Computed values

formula	space group	case	functional	remark	result
YTiIr2Al	I-4m2	(100) surface, 4.0 Å film	HSE06	-	calculated band gap 0.00 eV
(100) VCoGe surface	Pnma	t_film = 14.9 Å	r²SCAN	-	work function 4.00 eV
NbW3	P42/mmc	titanium-for-niobium substitution, substituted fraction x = 1/8	HSE06	-	substitution energy 0.01 eV
(110) Ni5As surface	C2/m	t_film = 12.2 Å	PBEsol	-	electronic density of states near the Fermi level (within about 0.2 eV) 1.423 states/eV per atom
VIr3	Pm-3m	Hf substituting for V, 1 in 8	r²SCAN	doubtful	substitution energy -1.20 eV
HfZr2TiSi8	Amm2	-	PET-OMAD-S (machine-learned potential)	-	compression modulus 129 GPa
Cu4GaTe5	R3m	(11-20) surface, 8.3 Å film	PBEsol	-	surface energy per unit area 0.41 J m-2
(101) V3Ni2 surface	I4/mmm	t_film = 9.9 Å	r²SCAN	-	electronic density of states near the Fermi level (within about 0.2 eV) 1.179 states/eV per atom
Ta4Al2CN	P-3m1	neutral vacancy on the nitrogen sublattice, 32-atom supercell	r²SCAN-L	-	electronic density of states near the Fermi level (within about 0.4 eV) 0.374 states/eV per atom
Mo2STe3	-	sheet	HSE06	doubtful	ionization potential (IP) 5.62 eV
Mg5Zn4Al4	I4/m	(101) surface, 11.3 Å film	HSE06	-	electronic density of states near the Fermi level (within about 0.2 eV) 0.301 states/eV per atom
CaNiCN	P4/nmm	boron-for-nitrogen substitution, substituted fraction x = 1/8	r²SCAN	-	electronic density of states near the Fermi level (within about 0.4 eV) 0.323 states/eV per atom